First-principles data

r2SCAN+rVV10 run on free-standing wurtzite (P6_3mc) GaN(0001) slab with 3 cation layers, 2×2 cell, with 3 × (OH⁻ added on the positive face and H⁺ added on the negative face) per 35 Å² cell (remark: not checked against measurements; sensitive to the arrangement of H; the k-mesh can miss a band edge) finished: electron affinity (from the bulk band edge, polarization's positive face) = 2.66 eV
one-shot HSE06 on r2SCAN+rVV10 orbitals and geometries run on free-standing (011) slab of polar orthorhombic (Pca21) HfO2 with 8 cation layers, polar axis c, with 1 × (3 O replaced by 2 N) on each face per 37 Å² cell (remark: not checked against measurements; the k-mesh can miss a band edge) finished: electron affinity (polarization's positive face) = 1.76 eV, electron affinity (polarization's negative face) = 2.45 eV